| Crystal | Symmetry | Case | Functional | Result |
|---|---|---|---|---|
| ZB InP | - | chlorine substitutional on phosphorus | HSE06 | Cl–In nearest-neighbour bond length for charge 0 2.56 Å; displacement of Cl from the lattice site in charge state 0 1.14 Å |
| bixbyite In2O3 | Ia-3 | Cl on O's site | DD-RSH-CAM | Cl–In nearest-neighbour bond length for charge +1 2.40 Å; displacement of Cl from the lattice site in charge state +1 0.31 Å |